Calculated properties

[r2SCAN+U] O5RuSr in P6_422: average volume per atom = 17 Å³/atom
[r²SCAN] (01-15) GeLa2MgO6 surface in R-3: E_surf = 1.4 J m⁻²
[r2SCAN+rVV10] IrSbTe4 in Pc: ρ_calc = 8.24 g/cm3, E_hull (compound itself excluded from the hull) = 101 meV atom⁻¹, cohesive energy Ec = 3.55 eV atom⁻¹, DOS at EF = 0.21 per eV per atom
[r²SCAN] Hf3TaSb4 in R3: ρ_calc = 11.65 g/cm3, E_hull (compound itself excluded from the hull) = 59 meV atom⁻¹, cohesive energy Ec = 5.11 eV atom⁻¹, DOS at EF = 0.36 per eV per atom
[GGA-PBEsol] NbMn2AlC2 in P63/mmc: maximum local magnetic moment = 1.30 Bohr magnetons, saturation magnetization = 0.00 T, magnitude of the spin polarisation of the Fermi-level density of states = 0.00 %, energy advantage of parallel spin alignment over the best alternative arrangement = -45 meV per magnetic atom
[vdW-DF-cx] Tl2Sb2SeS3 in P-1: average volume per atom = 27 Å³/atom
[r2SCAN+U+rVV10] K2VO(SeO4)2 in P212121: average volume per atom = 16 Å³/atom
[r2SCAN+rVV10] (01-2) Br2CuF12Nb2 surface in P-1: E_surf = 0.2 J m⁻²
[r²SCAN] MgNaO6ScW in R3: magnetic moment = 0.0 μB/atom
[r²SCAN] Ca3O4Sn3 in R-3m: average volume per atom = 18 Å³/atom
[r2SCAN+rVV10] CuS2 in C2/m, (100) surface: E_surf = 0.4 J m⁻²
[r²SCAN] (10-17) rhombohedral perovskite LaNiO3 surface: E_surf = 1.5 J m⁻²
[r²SCAN] NaNbO3 in C2/c: shear modulus μ = 19 GPa, modulus of elasticity = 51 GPa
[r2SCAN+rVV10] BiIrS3 in Pnma: ρ_calc = 8.26 g/cm3, cohesive energy Ec = 4.37 eV atom⁻¹
[r²SCAN] Zn2Ti3O8 in P21: heat of formation = -2.7 eV atom⁻¹
[r²SCAN] NbO4Os in P-42_1m: maximum local magnetic moment = 0.23 Bohr magnetons, saturation magnetization = 0.00 T, magnitude of the spin polarisation of the Fermi-level density of states = 0.00 %, energy advantage of parallel spin alignment over the best alternative arrangement = -16 meV per magnetic atom